First-principles data

| compound | space group | system | functional | work function [eV] | observed |
|---|---|---|---|---|---|
| rock salt LaSe(001) surface | - | 9.2 Å slab | PBE+D4 | 2.46 | - |
| W2Ga5 | - | slab model of the (100) surface, around 14 angstroms thick, outermost gallium swapped out for silicon | PBEsol | 4.66 | - |
| CaPd2As2 | - | slab model of the (100) surface, film thickness ~9 Å, plane indexed on the ordered lattice, P replacing the outermost As atoms | PBEsol | 4.07 | - |
| WC-type NbN(11-20) surface | P-6m2, hexagonal | 4.4 Å slab | r2SCAN | 3.84 | NbN (phase not stated): work function 3.92 eV |
| rhombohedral LaCuO3(11-20) surface | - | 5.5 Å slab | PBEsol | 6.18 | - |
| 4H-Ag(0001) surface | P6_3/mmc, hexagonal | 11.8 Å slab | PW91 | 4.55 | Ag (phase not stated): work function 4.3 eV (average of many determinations) |
| cubic ZrB12(001) surface | Fm-3m, cubic | 3.7 Å slab | r2SCAN | 6.06 | - |
| TiTaAl4 | Amm2 | (010) surface, 3.9 Å film | PBE | 3.86 | - |